DFT results

compound & space group & method & result \\
\hline
ordered ScTe$_{0.2}$Se$_{0.8}$ & Immm, no. 71 & r2SCAN & states at the Fermi level per eV per atom of its element (Sc 3d) 1.12; states at the Fermi level per eV per atom of its element (Te 5s) 0.008; states at the Fermi level per eV per atom of its element (Te 5p) 0.073; states at the Fermi level per eV per atom of its element (Se 4p) 0.066 \\
SrRh2GeSi & I4mm & r2SCAN & bulk modulus 91 GPa \\
Ca$_2$Pt$_3$Ge$_2$ & C2/m, no. 12 & r2SCAN & plasma frequency 3.60 eV; rms Fermi velocity 5.12 ×10⁵ m/s; resistivity times mean free path 21.3 ×10⁻¹⁶ Ω m²; lowest plasma frequency 2.02 eV; highest plasma frequency 4.65 eV; resistivity times mean free path along best axis 13.1 ×10⁻¹⁶ Ω m² \\
sodium thiosulphate & P2$_1$/c, no. 14 & r2SCAN & electrons per atom (filled shells, S 3p) 3.0; band centre from the valence band top (filled shells, S 3p) -2.15 eV; electrons per atom (filled shells, O 2p) 4.9; band centre from the valence band top (filled shells, O 2p) -3.50 eV \\
Sc$_2$Mg$_2$Ag$_2$AuZn & P$\bar{4}$m2, no. 115 & r2SCAN & resistivity times mean free path along worst axis 12.6 ×10⁻¹⁶ Ω m² \\
C$_{26}$H$_{22}$N$_6$ & P$\bar{1}$, no. 2 & HSE06 & calculated least direct gap 3.05 eV; calculated band gap with spin-orbit coupling 2.94 eV \\
BaPdAuGa2 & P4/nmm & r2SCAN & electrons per atom (filled shells, Ga 4s) 1.5; band centre from the Fermi level (filled shells, Ga 4s) -6.13 eV; electrons per atom (filled shells, Ga 4p) 2.3; band centre from the Fermi level (filled shells, Ga 4p) -2.74 eV \\
Y$_3$Ni$_4$Zn$_4$ & Immm, no. 71 & r2SCAN & permittivity at 633 nm (ε1) -8.7; permittivity at 633 nm (ε2) 21 \\